crystal & space group & system & theory & defect formation energy [eV] \\
\hline
MgTiPt6 & P4/mmm, no. 123 & V_Ti[0] defect, 32-atom supercell, elemental reference states & r²SCAN & 4.7 \\